crystal; space group; expt.; functional; formation energy per atom [eV/atom]
As3GaIn3Sb; R3m; -; PET-OMat-S (machine-learned potential); -0.22
Na2MgHg; P63/mmc; -; PET-MAD-S 1.6 (machine-learned potential); -0.11
HfO9Sn2Sr3; P4/mmm; -; DFT-PBE; -2.58
O5Ta2; I4/mmm; O5Ta2 (phase not stated): formation enthalpy = -2090 kJ/mol (298 K); DFT-PBE; -2.69
CoO3Rb4; P-1; -; PBE+U; -1.34
YAl3O6; R3; -; DFT-r2SCAN; -3.43
CaO6PbSnZr; F-43m; -; DFT-PBEsol; -2.38
CoAg2Cu; P2/m; -; DFT-PBEsol; 0.33